Simulation summary

Compound & System & Method & Remark & d(Si–H) at the transition state for the bond being cleaved [Å] & TS imaginary mode frequency with a frozen slab (absolute value) [cm-1] & q_Bader(ads) at the TS [e] & Zero-point energy correction to the forward activation energy [eV] \\
\hline
SiH₃CH₃* → SiH₂CH₃* + H* on CsCl-type RuSi(110), Ru/Si termination, 6.2 CO per nm² precoverage & cell cross-section 0.97 nm^2 & rev-vdW-DF2 & - & 3.36 & 406 & -0.21 & -0.05 \\
SiH₂CH₃* → SiHCH₃* + H* on the Si/Ti-terminated C54-TiSi₂(131) surface (lattice parameters a < b < c) & - & rev-vdW-DF2 & - & 2.22 & 591 & -0.59 & -0.08 \\
decomposition of SiH₄* to SiH₃* + H* over silicon-terminated Mo₃Si(110) with preadsorbed fluorine (17.7 atoms/nm²) & cell cross-section 1.35 nm^2 & rev-vdW-DF2 & the barrier may be too high, as the path starts above the reactants' lowest state; the surface itself rearranges; the layer rearranges into a higher form than its reference, and a lower one may exist & 2.57 & 422 & -0.13 & 0.03 \\